Calculated properties

N2NbV in P3m1 | DFT (PBE) | density of electronic states g(E) within roughly 0.2 eV on either side of the Fermi level: 0.391 states/eV per atom
CoMnNi6 in Pmm2 | DFT (PBEsol) | a-axis length: 4.009 Å | lattice parameter b: 4.935 Å | lattice parameter c: 4.288 Å | volumetric mass density: 9.122 g/cm³ | mean NN distance: 2.439 Å | smallest first-neighbour distance of nickel: 2.414 Å
HfNiSi4 in R-3m | DFT (PBE) | density of electronic states g(E) within roughly 0.2 eV on either side of the Fermi level: 0.321 states/eV per atom
Li2NbO6Ta in C2, +1% strain along [010], no Poisson relaxation | HSE06@PBE | theoretical minimum direct band gap: 5.866 eV
LiNaO6Ta2 in R3 | DFT (PBE) | directionally averaged hole effective mass (harmonic mean): 2.748 mₑ | GH: 71.64 GPa | VRH-averaged elastic modulus E: 175.6 GPa | elastic tensor component C11: 204.5 GPa | elastic tensor component C12: 41.09 GPa
GaSbTe3, sheet | HSE06@PBE | theoretical bandgap: 0.45 eV
niobia (Nb2O5) in Pbam, ε_[010] = +0.5%, uniaxial | HSE06 hybrid DFT | theoretical bandgap: 4.02 eV [observed: unstrained Nb2O5 (phase not stated): band gap = 3.41 eV]
S2Te3Zn5 in R3m, ε_[1-100] = -2.25%, uniaxial | Stillinger-Weber (force field) | V/N: 24.9 A^3/atom
D022 tantalum trialuminide, ε_[110] = +2%, uniaxial | EAM (force field) (remark: without LO-TO splitting) | ω_max(Γ): 275 cm⁻¹
Al3Ir in Pmm2 | DFT (PBEsol) | volumetric mass density: 7.909 g/cm³ | mean NN distance: 2.650 Å | a-axis length: 2.893 Å | lattice parameter b: 4.330 Å | lattice parameter c: 4.578 Å | Al-site bond length averaged over the 12 nearest neighbours: 2.732 Å
Al2GaN4Sc in Pm, +1.6% (001) biaxial strain | DFT (PBE) | directionally averaged hole effective mass (harmonic mean): 3.228 mₑ | energy relative to the unstrained structure: 5.427 meV/atom | avg. in-plane stress (+ = tension): 4.631 GPa
B2NP, sheet | AM05 | electron affinity: 3.24 eV